Computed values

Crystal & Symmetry & System & Method & Remark & Result \\
\hline
barium titanium hafnium oxide BaTi$_2$HfO$_6$ & Pmn2$_1$ & Y$_{Ba}$ defect, 1 in 4 & r2SCAN+D3(BJ)-ATM & doubtful: it includes the strain energy of another functional's geometry & substitution energy -0.52 eV \\
CoNi4Pd & P4/mmm & - & HSE06 & - & density of states within about 0.4 eV of the Fermi level 0.370 states/eV per atom; spin polarisation near the Fermi level -38.26 %; largest spin moment on one atom 2.150 μB \\
Y-Pt-Al compound Y$_2$PtAl & P4/mmm & - & r2SCAN+D3(BJ)+SOC & - & volume 21.9 Å³/atom \\
nickel cobalt telluride NiCo$_2$Te$_4$ & I4$_1$/amd & neutral Vac$_{Co}$ defect, 28-atom cell & HSE06 & - & density of states within about 0.4 eV of the Fermi level 0.329 states/eV per atom \\
Hf$_2$S$_2$TeSe & - & ultrathin sheet & r2SCAN & - & mean distance to the nearest neighbour 2.611 Å; height between the outermost atoms 3.723 Å; lattice constant a 7.503 Å; lattice constant b 7.504 Å; mean distance from Te to its 3 nearest neighbours 2.899 Å; mean distance from Se to its 3 nearest neighbours 2.679 Å \\
grossite (CaAl$_4$O$_7$) & - & Hf$_{Ca}$ defect, 1 in 4 & HSE06 & doubtful: the moment doesn't fit the electron count, so bands are partly filled on this k-mesh & calculated widest gap near the Fermi level 4.714 eV; calculated gap between filled and empty levels 0.000 eV; net spin moment of the cell 0.750 μB; largest spin moment on one atom 0.651 μB \\
hafnium titanium niobium nitride HfTi$_5$Nb$_2$N$_8$ & I4/mmm & - & N12 & - & density of states within about 0.4 eV of the Fermi level 0.476 states/eV per atom \\
hafnium niobium selenide HfNb$_2$Se$_6$ & C2/m & ultrathin sheet, 2 layers & r2SCAN+SOC & - & work function 5.29 eV \\
Ti-Ta-W compound TiTa$_2$W$_5$ & I4/mmm & neutral Vac$_{Ti}$ defect, 32-atom cell & HSE06 & - & density of states within about 0.4 eV of the Fermi level 0.614 states/eV per atom \\
niobium sulfide Nb$_5$S$_4$ & I4/m & (101) face, 9.3 Å film & AM05 & - & work function 3.32 eV \\
orthorhombic perovskite YInO$_3$ & - & (100) face, 5.8 Å film & HSE06 & - & mean distance to the nearest neighbour 2.082 Å; distance between the film's outermost nuclei 4.621 Å; shortest distance between two atoms 2.052 Å \\
Ca-Mg-Zr compound CaMg$_{14}$Zr & P4/mmm & neutral Zr$_{Mg}$ defect (site 4 of 5), 32-atom cell & PBEsol & - & density of states within about 0.4 eV of the Fermi level 0.604 states/eV per atom \\